aqueous-phase H2O2 oxidation of the SiH2(SiH3)-SiH3 cluster model of Si at its Si-Si bond, etchant 1 mol/L, concerted oxidation, no added explicit water molecules | PBE0-D3(BJ)/SMD//B3LYP-D4 (remark: this method missed its lab check; another saddle is lower in this method) | Gibbs energy barrier at 25 °C (largest rise from the reactants or any minimum reached first) 163.5 kJ/mol | log10 of the Eyring rate per bond in s⁻¹ (25 °C, 1 mol/L of etchant) -15.8
outward diffusion of H at the Al-terminated γ-TiAl(110) surface, indices of the four-atom cell, the most weakly bound atom of an adsorbed layer of 10.2 H atoms/nm² (7 per cell), with the others left on the surface, from its most stable site 2.15 to 5 Å deep to that up to 2.15 Å deep, no tunneling | rev-vdW-DF2 + harmonic transition-state theory (remark: not checked against measurements) | log10 of the rate constant in s⁻¹ (200 °C) 6.5 | log10 of the rate constant in s⁻¹ (300 °C) 7.6 | log10 of the rate constant in s⁻¹ (400 °C) 8.3
amorphous In-Ga-Zn oxide (In:Ga:Zn = 1:3:6), Zn atom (bonded to 4 O; 3.67 Å from the defect) (the higher in coupling of 2 such) at interstitial H (charge -1; as H on metal; nearest metals Zn at 1.7 Å, Zn at 1.9 Å, Zn at 2.0 Å, Zn at 3.1 Å and Zn at 3.4 Å) | r²SCAN (remark: such values missed their lab check; a learned potential made the glass; usually not the lowest form at this charge; includes a lasting rearrangement of the glass) | quadrupole coupling C_Q of ⁶⁷Zn 18.9 MHz | field-gradient asymmetry η 0.33
fluorinated anatase TiO2(101) bearing F at 5.2 terminal and 5.2 bridging sites per nm², surface Ti atom (bonded to 2 F and 4 O, and to O of the adsorbate; 1.5 Å below the adsorbate-free surface's top heavy atom) beside intact adsorbed EtOH, areal coverage of 0.86 per square nanometer | r²SCAN ΔSCF on r²SCAN+rVV10 geometries (remark: its lab check passed, but had no case like this; its calibration, in a metal, may not carry over; less sure, as electrons probably drifted into a level that the hole pulls down; functionals disagree widely; less sure for a transition metal in a compound) | core-level Ti 2p3/2 binding energy (from the vacuum level of the adsorbate-free surface, calibrated to one measured line) 465.83 eV
amorphous In-Ga-Zn oxide (In:Ga:Zn = 5:1:6), In atom (neighbours O at 2.00, 2.06, 2.08 and 2.09 Å; nearest metal Zn at 3.03 Å; 2.82 Å from the defect) at an O vacancy with one H 3.5 Å away (charge 0; as H on metal; the missing O was bonded to 3 In; the metals nearest to the vacant site are In at 2.0 Å, In at 2.3 Å, In at 2.5 Å, In at 2.8 Å and Zn at 3.4 Å) | HSE06 on r²SCAN geometries (remark: a learned potential made the glass; it may ionize in a larger cell; this form is never the stable one in HSE06) | net s spin on the atom (in its PAW sphere) 0.002 electrons | net p spin on the atom (in its PAW sphere) 0.001 electrons | net d spin on the atom (in its PAW sphere) 0.002 electrons
β-Ga2O3, Fe–In defect pair (Fe_Ga–In_Ga), charge 0, spin 5/2, on the Ga site with 6 O at a mean 2.00 Å and the Ga site with 6 O at a mean 2.00 Å, about C1 symmetry, nucleus: Fe with 6 O at 1.94 to 2.12 Å, part of the defect and with the most spin | DD-PBE0 on HSE06 geometries (remark: transition-metal guests' couplings missed their lab check; the orbital term is left out, and may be large) | isotropic ⁵⁷Fe hyperfine coupling a -21.3 MHz | axial ⁵⁷Fe hyperfine coupling b (A∥ = a + 2b) 0.07 MHz
amorphous indium gallium zinc oxide with an atomic ratio of In:Ga:Zn = 1:4:1, O atom (bonded to 1 In, 2 Ga and 1 Zn; to 1 In and 2 Ga without the defect; 2.52 Å from the defect) at an O vacancy holding two H (charge 0; as two H on metals; the missing O was bonded to 3 Ga and 1 Zn; nearest metals Ga at 1.7 Å, Ga at 2.0 Å, Ga at 2.4 Å, Zn at 2.7 Å and Ga at 3.5 Å) | HSE06 on r²SCAN geometries (remark: such values missed their lab check; a learned potential made the glass) | quadrupole coupling C_Q of ¹⁷O 4.77 MHz
amorphous InGaZnO4 with 6.9 OH per nm², band of the Ga-O stretch of OH bonded to Ga and Hf (one mode per cell) at the reacting site after the step O-H* + HfCl4 → O-HfCl3* + HCl, 1.2 nm² cell | GGA-PBEsol (remark: not checked against measurements; one small patch, and a learned potential made the glass; the product may have lower forms) | infrared intensity (per cell, field normal to the surface) 17 km/mol
an O vacancy near the interface of amorphous Al2O3 on monolayer WSe2, 2.1 Å into the amorphous Al2O3 from interface 2, at a site bonded to 3 Al, Fermi level at the VBM of monolayer WSe2, against O2 molecules | HSE06+D3(BJ) (remark: one site in one model; not converged with the cell's size; a lower structure may be missing; not checked against measurements) | formation energy (charge +2) 6.78 eV
the reaction Ru(Me-amd)2(CO)2* → Ru(Me-amd)2(CO)* + CO* on Ru(0001) precovered with 5.7 CO per nm², 1.59 nm² cell, Me-amd: N,N'-dimethylacetamidinate | RPBE//rev-vdW-DF2 (remark: the reactant is unbound in this method, so this means little) | activation barrier from the adsorbed reactant 0.37 eV
Lu7Pd2Te2 (Imm2), r2SCAN structure, axes a < c < b | r²SCAN+SOC + Boltzmann transport with a constant mean free path (remark: the same calculation in r2SCAN missed its lab check; so anisotropic that a polycrystal's value can lie far from the mean) | ordinary weak-field Hall coefficient at 295 K (negative if electron-like) (field along a) 7.26 ×10⁻¹⁰ m³/C | ordinary weak-field Hall coefficient at 295 K (negative if electron-like) (field along b) -7.19 ×10⁻¹⁰ m³/C | ordinary weak-field Hall coefficient at 295 K (negative if electron-like) (field along c) -5.13 ×10⁻¹⁰ m³/C | ordinary weak-field Hall coefficient at 295 K (negative if electron-like) (averaged over directions) -1.69 ×10⁻¹⁰ m³/C
monoclinic ZrO2(-111) hydroxylated to 4.5 bridged OH groups/nm², surface O atom (bonded to 3 Zr, and to Hf of the adsorbate; 0.6 Å below the adsorbate-free surface's top heavy atom) beside intact adsorbed HfI4, areal coverage of 0.75 per square nanometer | PBEsol ΔSCF on r²SCAN+rVV10 geometries (remark: its lab check passed, but had no case like this; a bond of the surface opens) | core-level O 1s binding energy (from the vacuum level of the adsorbate-free surface, calibrated to one measured line) 535.05 eV | core-level O 1s binding-energy shift (relative to the substrate's own line) 0.22 eV